Calculated properties

Formula	Theory	Distance between the newly bonded Pt and O atoms in the first product [Å]	Mayer bond order between the newly bonded Pt and O atoms in the first product	First product's Hirshfeld charge on platinum [e]	Interatomic distance R(H-C) of the newly created bond in the second product [Å]	Second-product Mayer bond order for the newly created H–C bond
gas-phase protolysis Pt(CH3O)(CH3)2Cp + CH3OH → Pt(CH3O)2(CH3)Cp + CH4	ωB97X-D3(BJ)	1.98	0.73	0.60	1.10	1.00